Relaxed structures from a DFT study of Sb on Ge's site in Ge4Se3S (P-1)

They can include metastable forms and reference structures, such as a clean host or a free molecule. Learned potentials proposed many of the starting structures, and made any amorphous part.

A periodic cell (Ge31S8SbSe24, charge +1), relaxed in r2SCAN+rVV10:
64
Lattice="-11.7588 0.0165 -0.0215 3.5389 -2.9523 -10.8487 -3.7098 -11.5476 0.0072" pbc="T T T"
Sb -11.76 -13.42 -9.61
Ge -5.889 -13.406 -9.564
Ge -6.947 -7.656 -9.55
Ge -1.095 -7.657 -9.549
Ge -9.248 -10.555 -9.441
Ge -3.445 -10.561 -9.439
Ge 1.351 -4.884 -9.43
Ge -4.52 -4.794 -9.446
Se -2.56 -13.868 -9.21
Se -8.376 -13.803 -9.217
Se -5.961 -10.889 -9.223
Se -0.048 -10.841 -9.195
Se -9.439 -8.036 -9.232
Se -3.58 -8.035 -9.225
Se -7.042 -5.12 -9.228
Se -1.164 -5.139 -9.221
S -8.849 -10.91 -7.059
S -2.994 -10.921 -7.054
S -9.946 -5.164 -7.076
S -4.07 -5.144 -7.07
Se -1.749 -2.218 -7.053
Se -6.537 -7.975 -7.037
Se -0.655 -8.01 -7.032
Se -7.607 -2.221 -7.013
Ge -8.775 -13.32 -6.709
Ge -2.956 -13.323 -6.661
Ge -12.381 -10.511 -6.68
Ge -6.469 -10.514 -6.719
Ge -9.896 -7.578 -6.719
Ge -4.02 -7.555 -6.721
Ge -7.563 -4.795 -6.732
Ge -1.691 -4.756 -6.722
Ge -11.32 -3.949 -4.156
Ge -10.231 -9.728 -4.145
Ge -4.352 -9.735 -4.135
Ge -7.914 -6.921 -4.141
Ge -2.029 -6.921 -4.147
Ge -5.444 -3.961 -4.138
Ge -3.124 -1.162 -4.144
Ge -8.998 -1.147 -4.126
Se -4.309 -12.278 -3.855
Se -11.272 -6.484 -3.858
Se -10.189 -12.268 -3.849
S -7.849 -9.338 -3.807
S -1.964 -9.348 -3.818
Se -5.396 -6.502 -3.841
S -8.936 -3.557 -3.81
S -3.061 -3.571 -3.804
Se -11.852 -3.585 -1.661
Se -3.557 -0.679 -1.652
Se -4.891 -9.356 -1.629
Se -10.762 -9.347 -1.649
Se -2.474 -6.459 -1.644
Se -8.355 -6.447 -1.645
Se -5.966 -3.586 -1.644
Se -9.437 -0.671 -1.642
Ge -13.267 -9.675 -1.481
Ge -7.419 -9.694 -1.433
Ge -10.85 -6.815 -1.351
Ge -8.485 -3.913 -1.433
Ge -2.618 -3.928 -1.428
Ge -0.178 -1.092 -1.376
Ge -4.971 -6.817 -1.337
Ge -6.051 -1.061 -1.344

A periodic cell (Ge31S8SbSe24, charge -1), relaxed in r2SCAN+rVV10 with forces of up to 0.22 eV/Å left:
64
Lattice="-11.7588 0.0165 -0.0215 3.5389 -2.9523 -10.8487 -3.7098 -11.5476 0.0072" pbc="T T T"
Sb -8.269 -2.607 -9.624
Ge -5.898 -13.46 -9.498
Ge -9.471 -10.545 -9.464
Ge -6.914 -7.769 -9.464
Ge -1.107 -7.549 -9.508
Ge 1.639 -4.651 -9.468
Ge -3.449 -10.559 -9.422
Se -2.798 -13.652 -9.336
Ge -4.265 -4.909 -9.339
Se -8.395 -13.888 -9.223
Se -5.986 -10.922 -9.231
Se -0.159 -10.83 -9.226
Se -9.438 -7.999 -9.222
Se -3.607 -8.002 -9.198
Se -1.271 -5.064 -9.202
Se -6.812 -5.269 -9.119
S -8.902 -10.948 -7.088
S -9.865 -5.074 -7.116
S -3.035 -10.853 -7.05
Se -6.527 -8.062 -6.968
Se -0.68 -7.883 -6.986
S -4.055 -5.169 -6.96
Se -7.636 -2.304 -7.026
Se -1.796 -2.196 -6.984
Ge -8.828 -13.353 -6.764
Ge -2.978 -13.278 -6.808
Ge -0.601 -10.466 -6.826
Ge -9.919 -7.483 -6.761
Ge -6.517 -10.603 -6.746
Ge -3.999 -7.601 -6.698
Ge -7.49 -4.835 -6.659
Ge -1.645 -4.768 -6.748
Ge -10.264 -9.715 -4.175
Ge -4.377 -9.684 -4.154
Ge -3.164 -1.167 -4.183
Ge -8.991 -1.142 -4.177
Ge -7.914 -6.924 -4.141
Ge -2.036 -6.909 -4.143
Ge -5.443 -3.965 -4.145
Ge 0.428 -3.954 -4.14
Se -4.343 -12.26 -3.912
Se -10.193 -12.257 -3.846
S -7.885 -9.33 -3.808
S -2.003 -9.321 -3.78
Se -11.271 -6.462 -3.833
Se -5.396 -6.497 -3.813
S -8.945 -3.555 -3.804
S -3.079 -3.559 -3.777
Se -10.807 -9.341 -1.667
Se -4.907 -9.349 -1.661
Se -9.436 -0.654 -1.681
Se -3.56 -0.674 -1.675
Se -8.37 -6.437 -1.637
Se -2.468 -6.432 -1.625
Se -5.981 -3.574 -1.638
Se -11.858 -3.54 -1.648
Ge -0.162 -1.056 -1.475
Ge -13.326 -9.658 -1.408
Ge -7.42 -9.684 -1.424
Ge -8.503 -3.906 -1.423
Ge -2.634 -3.895 -1.371
Ge -10.868 -6.827 -1.316
Ge -4.961 -6.833 -1.285
Ge -6.053 -1.047 -1.33

A periodic cell (Ge31S8SbSe24, charge +1), relaxed in r2SCAN+rVV10:
64
Lattice="-11.7588 0.0165 -0.0215 3.5389 -2.9523 -10.8487 -3.7098 -11.5476 0.0072" pbc="T T T"
Ge -11.749 -13.48 -9.564
Ge -6.949 -7.635 -9.56
Ge -1.105 -7.643 -9.602
Ge -5.872 -13.425 -9.545
Ge -9.272 -10.551 -9.468
Ge -3.467 -10.55 -9.498
Ge -4.524 -4.784 -9.449
Ge 1.357 -4.829 -9.449
Se -0.064 -10.93 -9.276
Se -8.364 -13.796 -9.229
Se -2.485 -13.842 -9.223
Se -5.965 -10.9 -9.198
Se -9.441 -8.026 -9.243
Se -3.582 -8.033 -9.212
Se -7.044 -5.109 -9.231
Se -1.164 -5.137 -9.21
S -3.032 -10.97 -7.075
S -8.9 -10.901 -7.081
S -9.936 -5.141 -7.083
S -4.089 -5.133 -7.066
Se -7.622 -2.2 -7.059
Se -6.549 -7.968 -7.037
Se -0.631 -7.936 -7.046
Se -1.747 -2.229 -7.036
Ge -8.815 -13.32 -6.73
Sb -12.34 -10.526 -6.711
Ge -6.515 -10.498 -6.698
Ge -9.83 -7.538 -6.734
Ge -4.04 -7.538 -6.699
Ge -1.712 -4.753 -6.708
Ge -7.559 -4.746 -6.735
Ge 0.765 -1.872 -6.725
Ge -10.222 -9.726 -4.092
Ge -4.367 -9.742 -4.128
Ge -7.916 -6.914 -4.139
Ge -2.034 -6.92 -4.123
Ge 0.427 -3.961 -4.121
Ge -5.443 -3.94 -4.138
Ge -8.995 -1.165 -4.095
Ge -3.111 -1.157 -4.138
Se -11.276 -6.483 -3.851
Se -5.396 -6.488 -3.864
Se -10.184 -12.267 -3.824
Se -4.301 -12.274 -3.829
S -7.851 -9.333 -3.802
S -1.973 -9.349 -3.816
S -8.943 -3.564 -3.797
S -3.057 -3.571 -3.802
Se -11.856 -3.573 -1.652
Se -4.883 -9.352 -1.641
Se -10.755 -9.349 -1.627
Se -2.488 -6.457 -1.63
Se -8.355 -6.447 -1.638
Se -5.966 -3.583 -1.635
Se -9.439 -0.678 -1.628
Se -3.551 -0.681 -1.638
Ge -13.276 -9.689 -1.452
Ge -7.399 -9.699 -1.42
Ge -4.989 -6.822 -1.367
Ge -8.486 -3.912 -1.415
Ge -2.615 -3.919 -1.424
Ge -10.852 -6.815 -1.346
Ge -6.043 -1.056 -1.321
Ge -0.188 -1.065 -1.326

A periodic cell (Ge31S8SbSe24, charge -1), relaxed in r2SCAN+rVV10 with forces of up to 0.12 eV/Å left:
64
Lattice="-11.7588 0.0165 -0.0215 3.5389 -2.9523 -10.8487 -3.7098 -11.5476 0.0072" pbc="T T T"
Ge -11.77 -13.531 -9.606
Ge -5.884 -13.454 -9.507
Ge -6.954 -7.717 -9.483
Ge -1.085 -7.689 -9.48
Ge -9.167 -10.671 -9.42
Ge -3.504 -10.501 -9.353
Ge -4.565 -4.799 -9.431
Ge 1.311 -4.726 -9.36
Se -8.409 -13.812 -9.317
Se 0 -11.014 -9.332
Se -6.05 -10.9 -9.34
Se -3.612 -7.94 -9.298
Se -9.439 -8.106 -9.242
Se -7.086 -5.181 -9.238
Se -1.184 -5.158 -9.172
Se -2.486 -13.725 -9.122
S -8.818 -10.989 -7.106
S -9.989 -5.197 -7.053
S -4.168 -5.104 -7.068
Se -7.511 -2.259 -7.098
S -3.592 -10.599 -7.004
Se -0.657 -8.168 -7.029
Se -6.484 -8.051 -7.012
Se -1.843 -2.172 -7.04
Ge -8.595 -13.351 -6.803
Sb -12.088 -11.008 -6.775
Ge -6.183 -10.626 -6.794
Ge -9.927 -7.652 -6.769
Ge -3.999 -7.526 -6.784
Ge -7.612 -4.821 -6.751
Ge -1.796 -4.632 -6.706
Ge -2.576 -12.745 -6.641
Ge -10.228 -9.749 -4.159
Ge -7.932 -6.959 -4.168
Ge -2.053 -6.927 -4.198
Ge 0.41 -3.95 -4.195
Ge -4.427 -9.713 -4.093
Ge -5.494 -3.925 -4.138
Ge -8.982 -1.184 -4.061
Ge -3.185 -1.122 -4.143
Se -11.297 -6.476 -3.878
Se -10.183 -12.28 -3.779
Se -4.366 -12.254 -3.828
S -7.853 -9.358 -3.78
S -2.019 -9.349 -3.82
Se -5.423 -6.483 -3.849
S -8.948 -3.561 -3.8
S -3.103 -3.539 -3.811
Se -10.815 -9.344 -1.676
Se -8.377 -6.458 -1.669
Se -2.511 -6.442 -1.672
Se -11.886 -3.544 -1.717
Se -4.909 -9.332 -1.607
Se -5.974 -3.591 -1.627
Se -9.479 -0.666 -1.631
Se -3.559 -0.674 -1.604
Ge -13.329 -9.657 -1.476
Ge -7.432 -9.691 -1.383
Ge -10.891 -6.816 -1.375
Ge -5.011 -6.793 -1.355
Ge -8.493 -3.937 -1.403
Ge -2.636 -3.916 -1.443
Ge -6.043 -1.065 -1.264
Ge -0.234 -1.047 -1.346

A periodic cell (Ge31S8SbSe24, charge +1), relaxed in r2SCAN+rVV10:
64
Lattice="-11.7588 0.0165 -0.0215 3.5389 -2.9523 -10.8487 -3.7098 -11.5476 0.0072" pbc="T T T"
Ge -11.764 -13.41 -9.539
Ge -5.883 -13.419 -9.546
Ge -3.455 -10.561 -9.464
Ge -6.952 -7.653 -9.534
Ge -1.082 -7.667 -9.54
Ge -9.311 -10.56 -9.45
Ge -4.511 -4.804 -9.421
Ge 1.357 -4.822 -9.438
Se -2.503 -13.824 -9.254
Se -8.374 -13.813 -9.231
Se -5.97 -10.899 -9.228
Se -0.081 -10.904 -9.23
Se -9.448 -8.028 -9.237
Se -3.579 -8.03 -9.229
Se -7.033 -5.122 -9.235
Se -1.161 -5.14 -9.23
S -8.874 -10.911 -7.072
S -3.003 -10.923 -7.088
S -9.952 -5.139 -7.084
S -4.069 -5.149 -7.053
Se -6.54 -7.991 -7.026
Se -0.66 -7.997 -7.023
Se -7.615 -2.219 -7.021
Se -1.747 -2.228 -7.037
Ge -2.96 -13.341 -6.798
Ge -0.619 -10.52 -6.77
Ge -8.801 -13.32 -6.735
Ge -6.486 -10.528 -6.731
Ge -9.896 -7.554 -6.741
Ge -4.022 -7.57 -6.722
Ge -7.566 -4.769 -6.744
Ge -1.684 -4.77 -6.735
Ge -7.898 -6.915 -4.167
Ge -5.431 -3.966 -4.152
Ge -3.083 -1.189 -4.171
Sb -8.995 -1.131 -4.206
Ge -10.227 -9.66 -4.146
Ge -4.363 -9.735 -4.113
Ge -2.044 -6.936 -4.135
Ge 0.356 -3.982 -4.133
Se -4.285 -12.275 -3.805
Se -10.116 -12.223 -3.814
S -1.978 -9.353 -3.774
S -7.852 -9.324 -3.805
Se -11.288 -6.484 -3.845
Se -5.389 -6.496 -3.841
S -8.978 -3.613 -3.801
S -3.05 -3.589 -3.795
Se -8.361 -6.434 -1.66
Se -11.862 -3.577 -1.651
Se -5.969 -3.582 -1.652
Se -3.56 -0.673 -1.668
Se -4.896 -9.361 -1.626
Se -10.766 -9.332 -1.645
Se -2.48 -6.466 -1.631
Se -9.44 -0.658 -1.603
Ge -7.415 -9.686 -1.423
Ge -13.281 -9.64 -1.419
Ge -8.477 -3.923 -1.375
Ge -2.621 -3.932 -1.406
Ge -10.855 -6.805 -1.329
Ge -4.979 -6.831 -1.326
Ge -6.035 -1.07 -1.273
Ge -0.206 -1.074 -1.299

A periodic cell (Ge31S8SbSe24, charge -1), relaxed in r2SCAN+rVV10:
64
Lattice="-11.7588 0.0165 -0.0215 3.5389 -2.9523 -10.8487 -3.7098 -11.5476 0.0072" pbc="T T T"
Ge -5.899 -13.412 -9.56
Ge -6.945 -7.696 -9.552
Ge -11.759 -13.389 -9.52
Ge -3.464 -10.525 -9.475
Ge -1.035 -7.662 -9.508
Ge -9.346 -10.566 -9.437
Ge -4.466 -4.795 -9.429
Ge 1.392 -4.801 -9.424
Se -6.992 -5.146 -9.265
Se -8.383 -13.813 -9.199
Se -2.504 -13.8 -9.232
Se -5.988 -10.897 -9.212
Se -0.102 -10.909 -9.158
Se -9.445 -8.034 -9.218
Se -3.557 -7.997 -9.247
Se -1.117 -5.132 -9.216
S -8.883 -10.924 -7.058
S -3.06 -10.85 -7.094
S -4.012 -5.159 -7.063
S -9.899 -5.143 -7.083
Se -6.517 -7.998 -7.046
Se -0.672 -7.939 -6.993
Se -7.638 -2.232 -7.023
Se -1.754 -2.208 -7.049
Ge -2.996 -13.238 -6.799
Ge -7.502 -4.775 -6.776
Ge -8.834 -13.319 -6.682
Ge -6.489 -10.527 -6.707
Ge -9.892 -7.554 -6.677
Ge -3.989 -7.575 -6.729
Ge -1.623 -4.77 -6.713
Ge -0.669 -10.5 -6.611
Sb -13.166 -12.663 -4.199
Ge -10.841 -3.7 -4.2
Ge -10.277 -9.829 -4.115
Ge -4.437 -9.653 -4.102
Ge -1.982 -6.883 -4.118
Ge -8.055 -6.767 -4.086
Ge -5.417 -3.966 -4.127
Ge -3.168 -1.185 -4.135
Se -11.259 -6.55 -3.86
Se -5.455 -6.485 -3.866
S -8.516 -4.22 -3.893
Se -10.358 -12.386 -3.832
Se -4.344 -12.186 -3.76
S -7.924 -9.509 -3.824
S -2.047 -9.291 -3.772
S -2.991 -3.578 -3.837
Se -11.696 -3.525 -1.748
Se -10.813 -9.428 -1.618
Se -4.959 -9.338 -1.634
Se -2.496 -6.423 -1.63
Se -5.848 -3.672 -1.621
Se -3.584 -0.776 -1.639
Se -9.535 -0.575 -1.587
Ge -7.509 -9.752 -1.523
Se -8.319 -6.657 -1.534
Ge -8.381 -4.1 -1.527
Ge -2.491 -3.889 -1.494
Ge -13.349 -9.585 -1.426
Ge -10.873 -6.894 -1.389
Ge -5.017 -6.795 -1.373
Ge -6.087 -1.148 -1.373
Ge -0.232 -1.076 -1.241

A periodic cell (Ge31S8SbSe24, charge -1), relaxed in r2SCAN+rVV10:
64
Lattice="-11.7588 0.0165 -0.0215 3.5389 -2.9523 -10.8487 -3.7098 -11.5476 0.0072" pbc="T T T"
Ge -5.92 -13.392 -9.551
Ge -6.967 -7.68 -9.555
Ge -11.773 -13.384 -9.526
Ge -3.47 -10.505 -9.46
Ge -1.046 -7.647 -9.489
Ge -9.359 -10.554 -9.43
Ge -4.471 -4.774 -9.425
Ge 1.392 -4.788 -9.423
Se -6.994 -5.133 -9.253
Se -8.405 -13.796 -9.192
Se -2.514 -13.787 -9.237
Se -5.992 -10.881 -9.191
Se -0.107 -10.904 -9.157
Se -9.467 -8.021 -9.219
Se -3.572 -7.976 -9.237
Se -1.119 -5.116 -9.209
S -3.058 -10.853 -7.076
S -9.908 -5.129 -7.07
S -4.031 -5.135 -7.052
S -8.897 -10.904 -7.042
Se -6.529 -7.969 -7.041
Se -0.68 -7.912 -6.978
Se -7.635 -2.216 -7.014
Se -1.742 -2.181 -7.042
Ge -2.98 -13.242 -6.784
Ge -7.516 -4.758 -6.762
Ge -8.834 -13.305 -6.669
Ge -6.513 -10.499 -6.679
Ge -4.01 -7.556 -6.712
Ge -9.905 -7.545 -6.671
Ge -1.643 -4.744 -6.711
Ge -0.675 -10.5 -6.588
Ge -10.866 -3.825 -4.189
Sb -9.364 -1.141 -4.24
Ge -10.237 -9.832 -4.114
Ge -4.41 -9.683 -4.111
Ge -1.987 -6.881 -4.126
Ge -8.048 -6.758 -4.072
Ge -5.405 -3.965 -4.119
Ge -3.151 -1.176 -4.13
Se -5.452 -6.492 -3.866
S -8.51 -4.245 -3.859
Se -10.328 -12.386 -3.818
Se -4.345 -12.217 -3.779
S -7.889 -9.551 -3.815
S -2.02 -9.287 -3.776
Se -11.247 -6.546 -3.837
S -2.98 -3.588 -3.841
Se -11.697 -3.545 -1.739
Se -10.814 -9.421 -1.619
Se -4.945 -9.344 -1.642
Se -2.481 -6.427 -1.632
Se -5.834 -3.677 -1.602
Se -3.565 -0.788 -1.632
Se -9.513 -0.57 -1.621
Ge -7.487 -9.764 -1.5
Se -8.295 -6.667 -1.513
Ge -8.36 -4.107 -1.477
Ge -2.49 -3.89 -1.491
Ge -13.353 -9.586 -1.424
Ge -4.999 -6.802 -1.369
Ge -10.847 -6.905 -1.34
Ge -6.057 -1.158 -1.329
Ge -0.201 -1.076 -1.264

A periodic cell (Ge31S8SbSe24, charge -1), relaxed in r2SCAN+rVV10 with forces of up to 0.18 eV/Å left:
64
Lattice="-11.7588 0.0165 -0.0215 3.5389 -2.9523 -10.8487 -3.7098 -11.5476 0.0072" pbc="T T T"
Ge -11.633 -13.463 -9.574
Ge -5.824 -13.448 -9.619
Ge -6.895 -7.719 -9.581
Ge -9.243 -10.598 -9.471
Ge -3.401 -10.554 -9.523
Ge -1.007 -7.695 -9.538
Ge -4.44 -4.828 -9.517
Ge 1.446 -4.878 -9.435
Se -2.392 -13.86 -9.301
Se -8.308 -13.84 -9.287
Se -6.962 -5.182 -9.301
Se 0.008 -10.959 -9.211
Se -5.909 -10.93 -9.249
Se -9.391 -8.074 -9.237
Se -3.519 -8.043 -9.239
Se -1.068 -5.177 -9.202
S -8.781 -10.966 -7.094
S -2.929 -10.96 -7.136
Se -6.468 -8.019 -7.074
S -9.868 -5.163 -7.09
S -4.021 -5.153 -7.125
Se -7.504 -2.265 -7.085
Se -1.675 -2.224 -7.104
Se -0.579 -8.044 -7.027
Ge -2.899 -13.334 -6.893
Ge -7.458 -4.806 -6.806
Ge -4.999 -1.837 -6.759
Ge -12.286 -10.577 -6.729
Ge -6.397 -10.559 -6.737
Ge -9.826 -7.578 -6.711
Ge -3.966 -7.559 -6.725
Ge -1.648 -4.763 -6.712
Sb -9.627 -1.868 -4.286
Ge -10.07 -9.896 -4.23
Ge -4.282 -9.693 -4.151
Ge -7.896 -6.961 -4.101
Ge -1.947 -6.904 -4.126
Ge -5.64 -3.893 -4.116
Ge 0.001 -3.715 -4.08
Ge -3.327 -1.132 -4.092
Se -9.975 -12.37 -3.864
Se -5.39 -6.468 -3.906
Se -11.228 -6.343 -3.877
S -8.303 -4.018 -3.932
Se -4.331 -12.196 -3.794
S -7.714 -9.429 -3.829
S -1.887 -9.346 -3.838
S -3.06 -3.513 -3.805
Se -10.684 -9.39 -1.754
Se -4.797 -9.306 -1.667
Se -2.438 -6.411 -1.652
Se -9.387 -0.797 -1.727
Se -8.261 -6.607 -1.59
Ge -8.376 -4.044 -1.569
Se -5.842 -3.632 -1.564
Se -11.893 -3.506 -1.62
Se -3.443 -0.717 -1.574
Ge -13.174 -9.784 -1.532
Ge -7.311 -9.703 -1.467
Ge -2.683 -3.849 -1.464
Ge -10.8 -6.862 -1.416
Ge -4.932 -6.778 -1.422
Ge -5.976 -1.078 -1.38
Ge -0.153 -1.005 -1.289

A periodic cell (Ge71S18SbSe54, charge +1), relaxed in r2SCAN+rVV10:
144
Lattice="7.2487 8.5952 -10.8559 7.1351 8.7137 10.8612 10.3895 -8.62 10.8881" pbc="T T T"
S 5.51 6.387 -7.052
Se 7.844 9.305 -6.981
Ge 7.896 6.737 -6.721
Ge 7.569 4.612 -4.119
Ge 10.046 7.584 -4.123
Se 10.09 5.039 -3.833
S 12.426 7.962 -3.784
Se 9.086 10.854 -3.828
Se 4.703 2.17 -1.626
Se 10.587 2.159 -1.62
Se 7.119 5.075 -1.621
Se 13.001 5.065 -1.61
Se 9.51 7.931 -1.623
Se 11.923 10.847 -1.624
Ge 2.178 1.841 -1.421
Ge 8.063 1.836 -1.414
Ge 13.93 1.841 -1.408
Ge 6.995 7.598 -1.365
Ge 12.859 7.606 -1.409
Ge 11.773 13.394 -1.413
Ge 4.606 4.702 -1.335
Ge 10.495 4.694 -1.327
Ge 9.437 10.458 -1.278
Ge 17.82 1.039 1.393
Ge 6.06 1.058 1.365
Ge 11.931 1.057 1.363
Ge 8.496 3.911 1.45
Ge 14.358 3.92 1.434
Ge 10.858 6.826 1.366
Ge 16.729 6.822 1.368
Ge 13.293 9.682 1.448
Ge 15.65 12.596 1.37
Se 3.548 0.687 1.64
Se 9.427 0.678 1.648
Se 15.311 0.666 1.646
Se 5.968 3.594 1.648
Se 8.347 6.456 1.639
Se 14.221 6.459 1.646
Se 10.764 9.362 1.648
Se 13.14 12.225 1.642
Se 11.836 3.59 1.656
Se 17.729 3.574 1.658
Se 16.645 9.355 1.663
Se 15.559 15.134 1.654
S 4.139 -2.217 3.82
S 10.022 -2.224 3.825
S 14.808 3.545 3.804
S 3.056 3.559 3.804
S 8.932 3.557 3.819
S 7.85 9.331 3.822
S 13.725 9.326 3.82
Se 6.467 0.713 3.869
Se 12.345 0.7 3.87
Se 5.382 6.491 3.859
Se 11.26 6.485 3.869
Se 17.143 6.471 3.875
Se 10.175 12.258 3.861
Se 16.055 12.251 3.874
Ge 6.526 -1.841 4.15
Ge 3.137 1.138 4.125
Ge 8.99 1.133 4.138
Ge 14.848 1.118 4.097
Ge 5.444 3.939 4.136
Ge 17.189 3.94 4.112
Ge 7.91 6.902 4.134
Ge 13.785 6.901 4.14
Ge 10.238 9.705 4.144
Ge 12.7 12.671 4.131
Ge 12.405 -1.859 4.151
Ge 11.318 3.935 4.15
Ge 16.11 9.7 4.153
Ge 18.583 12.666 4.15
Ge 6.188 -3.977 6.75
Ge 8.654 -1.018 6.746
Ge 5.138 1.788 6.734
Sb 16.888 1.784 6.703
Ge 7.578 4.769 6.741
Ge 12.372 10.532 6.745
Ge 18.255 10.534 6.749
Ge 12.054 -4 6.772
Ge 14.47 -1.056 6.762
Ge 10.977 1.774 6.75
Ge 13.446 4.764 6.759
Ge 19.35 4.826 6.768
Ge 9.905 7.569 6.753
Ge 15.791 7.569 6.754
Se 8.714 -3.567 7.027
Se 14.582 -3.581 7.048
Se 7.648 2.214 7.027
Se 13.517 2.206 7.045
Se 12.431 7.982 7.026
Se 18.313 7.977 7.036
S 16.906 -0.71 7.097
S 11.044 -0.643 7.081
S 9.961 5.142 7.076
S 15.841 5.13 7.094
S 21.719 5.147 7.1
S 14.76 10.907 7.075
S 20.638 10.908 7.081
Se 9.208 -6.439 9.248
Se 8.136 -0.671 9.241
Se 10.558 2.234 9.244
Se 7.046 5.114 9.233
Se 12.926 5.105 9.244
Se 9.467 8.013 9.244
Se 15.347 8.003 9.248
Se 11.621 -3.541 9.26
Se 13.996 -0.681 9.251
Se 16.418 2.244 9.293
Se 18.805 5.116 9.257
Se 21.223 8.013 9.263
Ge 10.397 4.78 9.445
Ge 9.109 -3.906 9.53
Ge 11.465 -1.003 9.458
Ge 13.878 1.85 9.546
Ge 8.049 1.862 9.534
Ge 16.279 4.824 9.462
Ge 6.956 7.65 9.517
Ge 12.834 7.643 9.528
Ge 18.716 7.655 9.546
Ge 15.373 -1.788 12.249
Ge 14.28 3.995 12.243
Ge 20.162 3.978 12.25
Ge 13.018 -4.699 12.321
Ge 11.922 1.08 12.319
Ge 17.813 1.061 12.35
Ge 16.713 6.849 12.32
Ge 22.596 6.824 12.326
Ge 10.84 6.856 12.312
Se 12.863 -2.157 12.515
Se 15.284 0.749 12.526
Se 11.771 3.622 12.514
Se 17.653 3.605 12.518
Se 14.187 6.53 12.52
Se 20.069 6.513 12.526
S 12.363 0.713 14.685
Se 14.687 3.647 14.739
Ge 12.429 -1.709 15.002
Ge 14.749 1.096 15.015
Ge 17.212 4.064 15.008
Ge 14.422 -1.019 17.63
Ge 16.881 1.925 17.623
Se 16.943 -0.625 17.905
S 19.265 2.296 17.958

A periodic cell (Ge71S18SbSe54, charge -1), relaxed in r2SCAN+rVV10:
144
Lattice="7.2487 8.5952 -10.8559 7.1351 8.7137 10.8612 10.3895 -8.62 10.8881" pbc="T T T"
S 5.541 6.369 -7.094
Se 7.831 9.293 -7.014
Ge 7.931 6.735 -6.782
Ge 10.346 9.726 -6.697
Ge 7.447 4.763 -4.052
Ge 10.053 7.573 -4.092
Se 4.267 4.945 -3.866
Se 10.047 5.029 -3.875
S 6.995 7.345 -3.888
S 12.48 7.944 -3.795
Se 4.72 2.084 -1.595
Se 10.575 2.153 -1.611
Se 13.004 5.048 -1.625
Se 9.63 7.876 -1.587
Se 11.888 10.822 -1.641
Se 7.173 4.887 -1.505
Ge 7.092 7.452 -1.533
Ge 11.73 13.359 -1.454
Ge 2.192 1.794 -1.433
Ge 8.026 1.815 -1.44
Ge 13.94 1.819 -1.435
Ge 4.615 4.636 -1.397
Ge 10.47 4.692 -1.391
Ge 12.9 7.588 -1.436
Ge 9.385 10.408 -1.374
Ge 15.659 12.562 1.346
Ge 6.058 1.044 1.358
Ge 11.938 1.034 1.353
Ge 17.847 1.023 1.366
Ge 14.366 3.931 1.395
Ge 10.866 6.802 1.364
Ge 16.753 6.807 1.36
Ge 13.297 9.673 1.438
Ge 8.492 3.884 1.452
Se 15.32 0.65 1.59
Se 17.735 3.548 1.632
Se 11.841 3.57 1.637
Se 8.354 6.433 1.641
Se 14.23 6.464 1.626
Se 13.148 12.209 1.643
Se 15.584 15.107 1.593
Se 9.443 0.648 1.666
Se 3.554 0.665 1.658
Se 5.963 3.569 1.679
Se 10.771 9.339 1.654
Se 16.654 9.34 1.65
S 10.073 -2.258 3.836
S 4.158 -2.243 3.801
S 3.034 3.549 3.801
S 8.947 3.531 3.825
S 14.793 3.578 3.755
Se 5.379 6.469 3.844
S 7.859 9.301 3.811
S 13.737 9.313 3.806
Se 10.186 12.239 3.847
Se 16.065 12.236 3.846
Se 6.479 0.687 3.866
Se 12.372 0.689 3.86
Se 11.279 6.465 3.866
Se 17.135 6.477 3.859
Ge 14.86 1.16 4.024
Ge 11.339 3.911 4.132
Ge 17.186 3.917 4.146
Ge 7.907 6.872 4.133
Ge 13.808 6.893 4.129
Ge 10.247 9.684 4.15
Ge 18.582 12.641 4.142
Ge 6.537 -1.865 4.158
Ge 12.467 -1.888 4.166
Ge 8.996 1.109 4.151
Ge 5.419 3.92 4.16
Ge 16.12 9.69 4.154
Ge 12.716 12.659 4.164
Ge 6.201 -3.992 6.746
Ge 12.199 -4.048 6.737
Ge 8.7 -1.044 6.731
Ge 15.078 -0.703 6.673
Ge 10.982 1.742 6.724
Ge 5.107 1.757 6.732
Sb 16.417 1.857 6.719
Ge 7.562 4.734 6.735
Ge 19.27 4.658 6.758
Ge 13.399 4.849 6.796
Ge 9.907 7.534 6.753
Ge 21.632 7.513 6.751
Ge 15.703 7.648 6.835
Ge 12.419 10.526 6.771
Ge 18.229 10.525 6.768
Se 8.734 -3.594 7.009
S 11.097 -0.662 7.032
Se 19.262 2.114 7.035
Se 7.63 2.186 7.017
Se 12.416 7.934 7.046
Se 18.263 7.976 7.028
Se 13.504 2.288 7.097
S 9.946 5.102 7.07
S 21.67 5.084 7.073
S 15.771 5.209 7.111
S 14.776 10.791 7.097
S 20.634 10.889 7.069
Se 14.17 -0.646 9.144
Se 9.225 -6.461 9.231
Se 11.691 -3.566 9.22
Se 8.2 -0.704 9.222
Se 10.554 2.206 9.221
Se 7.012 5.08 9.22
Se 18.763 5.085 9.243
Se 9.455 7.964 9.243
Se 21.214 7.982 9.238
Se 16.356 2.316 9.314
Se 12.89 5.091 9.285
Se 15.338 7.964 9.332
Ge 11.641 -1.023 9.377
Ge 10.367 4.749 9.439
Ge 9.174 -3.915 9.505
Ge 8.058 1.818 9.519
Ge 16.222 4.879 9.479
Ge 6.938 7.614 9.493
Ge 12.814 7.634 9.55
Ge 18.701 7.624 9.512
Ge 13.881 1.823 9.633
Ge 15.379 -1.819 12.212
Ge 14.298 3.971 12.246
Ge 20.176 3.951 12.228
Ge 13.011 -4.721 12.3
Ge 17.831 1.034 12.326
Ge 11.934 1.054 12.31
Ge 10.863 6.845 12.292
Ge 16.746 6.818 12.332
Ge 22.614 6.8 12.295
Se 12.868 -2.175 12.49
Se 15.295 0.722 12.517
Se 11.788 3.596 12.506
Se 17.668 3.579 12.515
Se 14.218 6.502 12.538
Se 20.091 6.488 12.518
S 12.374 0.692 14.68
Se 14.709 3.617 14.738
Ge 12.415 -1.733 14.986
Ge 14.76 1.064 15.009
Ge 17.246 4.027 15.017
Ge 16.908 1.894 17.612
Se 16.916 -0.667 17.882
S 19.288 2.224 17.948
